{"formula": "reaction TiCp(NH)Cl* → Ti(HCl)CpN* on N/Ti-terminated TiN(100)", "xc": "rev-vdW-DF2", "remark": "this method missed its lab check; probably too high; only an estimate, as no saddle converged; the top lies below the separated reactants or products", "intrinsic activation energy of the surface step, from the adsorbed reactant [eV]": 2.99}
{"formula": "breakdown of CH2C(O)CHCCH already adsorbed on molybdenum (110) into CH2C(O)CHC* and CH*", "xc": "optB88-vdW//rev-vdW-DF2", "remark": "the same calculation in rev-vdW-DF2 missed its lab check", "intrinsic activation energy of the surface step, from the adsorbed reactant [eV]": 0.95}
{"formula": "CH3N(CH)CH2* -> CH3N(C)CH2* + H* on δ-Ni2Si(100) with Ni termination, in the b < a < c setting", "xc": "rev-vdW-DF2", "remark": "this method missed its lab check", "intrinsic activation energy of the surface step, from the adsorbed reactant [eV]": 0.90}
{"formula": "dissociation of adsorbed C2H5 into adsorbed CH3 and CH2 on the Si-terminated NiSi2(111) surface", "xc": "rev-vdW-DF2", "remark": "this method missed its lab check", "intrinsic activation energy of the surface step, from the adsorbed reactant [eV]": 2.62}
{"formula": "the reaction CH3C* → CH3* + C* on Si-terminated tetragonal MoSi2(112)", "xc": "r2SCAN+rVV10//rev-vdW-DF2", "remark": "the same calculation in rev-vdW-DF2 missed its lab check", "intrinsic activation energy of the surface step, from the adsorbed reactant [eV]": 2.56}
{"formula": "reaction Ru(acac)3* → Ru(CH3C(O)CHC(CH2)O)(acac)2* + H* on Ru(0001) precovered with 5.0 H per nm²", "case": "1.59 nm² cell, acac: acetylacetonate", "xc": "r2SCAN+rVV10//rev-vdW-DF2", "remark": "the same calculation in rev-vdW-DF2 missed its lab check on clean surfaces' barriers; the search may have missed a lower arrangement of the layer", "intrinsic activation energy of the surface step, from the adsorbed reactant [eV]": 0.07, "transition-state destabilization relative to the clean surface, both energies referenced to the gas (positive = less stable) [eV]": 0.27}
{"formula": "surface dissociation step AlHI* + * → AlI* + H* on Al/Co-terminated CoAl(110)", "xc": "rev-vdW-DF2", "remark": "this method missed its lab check", "intrinsic activation energy of the surface step, from the adsorbed reactant [eV]": 0.01}
{"formula": "reaction CNH2* → NH2* + C* on Si-terminated TiSi(210) (axes b < c < a)", "xc": "rev-vdW-DF2", "remark": "this method missed its lab check", "intrinsic activation energy of the surface step, from the adsorbed reactant [eV]": 1.73}
{"formula": "the reaction CH3O* → HCHO* + H* on Si-terminated MnP-type RhSi(011) (axes b < a < c)", "xc": "r2SCAN+rVV10//rev-vdW-DF2", "remark": "the same calculation in rev-vdW-DF2 missed its lab check", "intrinsic activation energy of the surface step, from the adsorbed reactant [eV]": 1.27}
{"formula": "the reaction SiH4* → SiH3* + H* on Si-terminated Mo5Si3(110)", "xc": "optB88-vdW//rev-vdW-DF2", "remark": "the same calculation in rev-vdW-DF2 missed its lab check; it probably has a faster way to split; only an estimate, as no saddle converged", "intrinsic activation energy of the surface step, from the adsorbed reactant [eV]": 0.16, "E_TS − E(gas-phase reactant) [eV]": -0.84}
{"formula": "Al(CH3CH(CH2)CH3)Br2* → Al(CH3CH(CH2)CH3)Br* + Br* on the Al-terminated Al3Ta(110) surface", "xc": "RPBE//rev-vdW-DF2", "intrinsic activation energy of the surface step, from the adsorbed reactant [eV]": 0.25, "E_TS − E(gas-phase reactant) [eV]": -0.73}
{"formula": "reaction Mo((CH3)3CNH)((CH3)3CN)(NH3)* → Mo((CH3)3CN)2(NH3)* + H* on Mo/N-terminated β-Mo2N(001)", "xc": "rev-vdW-DF2", "remark": "this method missed its lab check; the program warned about an electronic state; the barrier may be too low, as DFT didn't follow the whole path", "intrinsic activation energy of the surface step, from the adsorbed reactant [eV]": 0.97}
{"formula": "CH3OH* dissociation to CH3O* + H* at the (110) surface of tungsten", "xc": "RPBE//rev-vdW-DF2", "intrinsic activation energy of the surface step, from the adsorbed reactant [eV]": 0.47, "E_TS − E(gas-phase reactant) [eV]": 0.14}
{"formula": "the reaction MoOCl2* → MoOCl* + Cl* on Si-terminated Mo3Si(110)", "xc": "r2SCAN+rVV10//rev-vdW-DF2", "remark": "the same calculation in rev-vdW-DF2 missed its lab check; the saddle is mainly another motion than the bond's breaking", "intrinsic activation energy of the surface step, from the adsorbed reactant [eV]": 0.12}
{"formula": "CH3CH2CH2* dissociation to CH3CH2CH* + H* at the (111) surface of rhodium", "xc": "r2SCAN+rVV10//rev-vdW-DF2", "remark": "the same calculation in rev-vdW-DF2 missed its lab check; the slab's lower magnetic state isn't used", "intrinsic activation energy of the surface step, from the adsorbed reactant [eV]": 0.24}
{"formula": "the reaction Al(CH3CH(CH2)CH3)(Me-amd)* → Al(Me-amd)* + CH3CH(CH2)CH3* on Al-terminated θ-CuAl2(001)", "case": "Me-amd: N,N'-dimethylacetamidinate", "xc": "rev-vdW-DF2", "remark": "this method missed its lab check", "intrinsic activation energy of the surface step, from the adsorbed reactant [eV]": 0.73}
{"formula": "reaction Ti(N(CH3)2)Cl2* → TiCl2* + N(CH3)2* on Si-terminated C54-TiSi2(111)", "xc": "rev-vdW-DF2", "remark": "this method missed its lab check", "intrinsic activation energy of the surface step, from the adsorbed reactant [eV]": 0.35}
{"formula": "the reaction W(CH3)* → W* + CH3* on Si-terminated tetragonal WSi2(112)", "xc": "r2SCAN+rVV10//rev-vdW-DF2", "remark": "the same calculation in rev-vdW-DF2 missed its lab check; the saddle has no imaginary mode on a rigid slab; an earlier saddle may be higher", "intrinsic activation energy of the surface step, from the adsorbed reactant [eV]": 0.39}
{"formula": "reaction AlCl* → Al* + Cl* on Al/Ni-terminated NiAl(110) precovered with 10.7 O per nm²", "case": "0.94 nm² cell", "xc": "rev-vdW-DF2", "remark": "this method missed its lab check on clean surfaces' barriers; the surface itself rearranges; only an estimate, as no saddle converged; the top lies below the separated reactants or products", "intrinsic activation energy of the surface step, from the adsorbed reactant [eV]": 1.27, "transition-state energy relative to the separately adsorbed products [eV]": -0.08}
{"formula": "loss of one ligand from Al(N(CH3)2)3* to form Al(N(CH3)2)2* and N(CH3)2* on aluminum/scandium-terminated Al3Sc(111)", "xc": "RPBE//rev-vdW-DF2", "intrinsic activation energy of the surface step, from the adsorbed reactant [eV]": 0.57, "E_TS − E(gas-phase reactant) [eV]": 0.25}
{"formula": "the reaction H2* → 2 H* on Si-terminated CoSi2(111) precovered with 2.0 Co(Cp) per nm²", "case": "1.49 nm² cell", "xc": "RPBE//rev-vdW-DF2", "intrinsic activation energy of the surface step, from the adsorbed reactant [eV]": 1.11, "transition-state energy relative to the separately adsorbed products [eV]": 1.38, "E_TS − E(gas-phase reactant) [eV]": 1.13}
{"formula": "surface dissociation step CH3CHCH2N(CH3)CH3* + * → CH3CHCHN(CH3)CH3* + H* on Ni/Si-terminated NiSi(111)", "xc": "RPBE//rev-vdW-DF2", "remark": "the barrier may be too low, as DFT didn't follow the whole path", "intrinsic activation energy of the surface step, from the adsorbed reactant [eV]": 1.03}
{"formula": "the reaction SiH3Br* → SiH3* + Br* on Si-terminated TaSi2(10-12)", "xc": "r2SCAN+rVV10//rev-vdW-DF2", "remark": "the same calculation in rev-vdW-DF2 missed its lab check; it probably has a faster way to split", "intrinsic activation energy of the surface step, from the adsorbed reactant [eV]": 0.32, "E_TS − E(gas-phase reactant) [eV]": -0.03}
{"formula": "the reaction CoH(PF3)3* → CoH(PF3)2* + PF3* on Co/Si-terminated CoSi(100)", "xc": "rev-vdW-DF2", "remark": "this method missed its lab check", "intrinsic activation energy of the surface step, from the adsorbed reactant [eV]": 0.33}
{"formula": "the reaction Al(N(CH3)2)2(EtCp)* → Al(N(CH3)2)(EtCp)* + N(CH3)2* on Al-terminated RuAl(100)", "xc": "RPBE//rev-vdW-DF2", "intrinsic activation energy of the surface step, from the adsorbed reactant [eV]": 0.68, "E_TS − E(gas-phase reactant) [eV]": -0.28}
{"formula": "loss of a C atom from CH3C* to the Al/Rh-terminated RhAl(110) surface, leaving CH3* + C*", "xc": "optB88-vdW//rev-vdW-DF2", "remark": "the same calculation in rev-vdW-DF2 missed its lab check", "intrinsic activation energy of the surface step, from the adsorbed reactant [eV]": 1.92}
{"formula": "CH3CH* dissociation to CH3C* + H* at the (0001) surface of cobalt", "xc": "r2SCAN+rVV10//rev-vdW-DF2", "remark": "the same calculation in rev-vdW-DF2 missed its lab check", "intrinsic activation energy of the surface step, from the adsorbed reactant [eV]": 0.21}
{"formula": "surface dissociation step AlClF* + * → AlF* + Cl* on Al/Ir-terminated IrAl(110)", "xc": "RPBE//rev-vdW-DF2", "intrinsic activation energy of the surface step, from the adsorbed reactant [eV]": 0.50}
{"formula": "the reaction Si3H8* → SiH3SiH2* + SiH3* on Si-terminated IrSi(011) (axes b < a < c)", "xc": "r2SCAN+rVV10//rev-vdW-DF2", "remark": "the same calculation in rev-vdW-DF2 missed its lab check; it probably has a faster way to split; only an estimate, as no saddle converged; the top lies below the separated reactants or products", "intrinsic activation energy of the surface step, from the adsorbed reactant [eV]": -0.16, "E_TS − E(gas-phase reactant) [eV]": -0.86}
{"formula": "Pt(CH3)2(CO) dissociation into Pt(CH3)2 and CO on the Si-terminated (011) surface of PtSi (lattice axes b < a < c)", "xc": "r2SCAN+rVV10//rev-vdW-DF2", "remark": "the same calculation in rev-vdW-DF2 missed its lab check", "intrinsic activation energy of the surface step, from the adsorbed reactant [eV]": 0.38}
{"formula": "surface step CH3C(CH3)C(CH3)CH3(ads) → CH3C(CH2)C(CH3)CH3(ads) + H(ads) on CsCl-structured RuSi(110) with mixed Ru/Si termination", "xc": "rev-vdW-DF2", "remark": "this method missed its lab check", "intrinsic activation energy of the surface step, from the adsorbed reactant [eV]": 0.83, "E_TS − E(gas-phase reactant) [eV]": 0.07}